formula & symmetry & functional & remark & energy of mixing from TeO2 and SeO2 in the P41212 structure [meV/atom] \\
\hline
O4 Se1 Te1 & No. 20 & MACE-MPA-0 (machine-learned potential) & doubtful: the cell and its end members may not have kept one structure & 6.797 \\
O8 Se1 Te3 & No. 5 & r2SCAN meta-GGA & doubtful: the cell and its end members may not have kept one structure & 1.407 \\